## La5Y3Bi4As2Te2 in Cm
MACE-MPA-0 (machine-learned potential) results
average volume per atom: 32.5 A^3/atom

## trigonal hafnium zirconium molybdenum nitride HfZr4MoN6 in P3m1, point defect C_N (site 4 of 6), 1 in 24
r2SCAN results
ΔE_sub: 1.94 eV

## MnCo4Ge6 in I-42m, (001) surface, 12.8 Å film
HISS results
remark: doubtful: it includes the strain energy of another functional's geometry
surface energy γ: 1.16 J/m2

## (001) orthorhombic BaAsF surface in Cmcm, 4.3 Å film
r²SCAN+SOC results
E_vac − E_F: 3.51 eV